DFT results

r2SCAN+rVV10 predicts that a substrate-free Hf<sub>0.5</sub>Zr<sub>0.5</sub>O<sub>2</sub> film 16 cation layers thick, cut parallel to the (011) plane of the monoclinic P21/c crystal (interleaved Hf and Zr atomic planes, adsorbate-free) (remark: this method missed its lab check) has a (d_7,8 − d<sub>bulk</sub>)/d<sub>bulk</sub> for cation planes numbered from the face with higher E<sub>vac</sub> of -0.1 %, a (d_8,9 − d<sub>bulk</sub>)/d<sub>bulk</sub> for cation planes numbered from the face with higher E<sub>vac</sub> of 0.1 %, a (d_9,10 − d<sub>bulk</sub>)/d<sub>bulk</sub> for cation planes numbered from the face with higher E<sub>vac</sub> of 0.0 %, a (d_10,11 − d<sub>bulk</sub>)/d<sub>bulk</sub> for cation planes numbered from the face with higher E<sub>vac</sub> of 0.2 %, a (d_11,12 − d<sub>bulk</sub>)/d<sub>bulk</sub> for cation planes numbered from the face with higher E<sub>vac</sub> of -0.6 % and a (d_12,13 − d<sub>bulk</sub>)/d<sub>bulk</sub> for cation planes numbered from the face with higher E<sub>vac</sub> of 0.9 %.